Computed values

the gas-phase insertion SiH3N(CH3)2 + SiF2 → CH3N(CH3)SiH2SiHF2 | PW6B95-D3(BJ)//ωB97X-D3(BJ) | reaction enthalpy at 298 K: -118.1 kJ/mol
the gas-phase reaction NbEt5 + NH3 → NbEt4(NH2) + C2H6 | ωB97M-V//PBE0-D3(BJ) (remark: not checked against measurements) | reaction enthalpy at 298 K: -97.2 kJ/mol | Gibbs energy of reaction at 298 K and 1 bar: -100 kJ/mol | Gibbs energy of reaction at 500 K and 1 bar: -101 kJ/mol | Gibbs energy of reaction at 700 K and 1 bar: -102 kJ/mol
gas-phase reaction cyclo[C(CH2CH3)(SiI3)CHCHCHCH] → cyclo[C(CH2CH3)(SiI2)CHCHCHCH] + I | RPBE//PBE0-D3(BJ) (remark: not checked against measurements) | reaction enthalpy at 298 K: 228.4 kJ/mol
gas-phase reaction cyclo[C(CH3)CH2CH2CH2CH2CH] → cyclo[C(CH3)CHCH2CH2CHCH] + H2 | RPBE//PBE0-D3(BJ) (remark: not checked against measurements) | reaction enthalpy at 298 K: 91.5 kJ/mol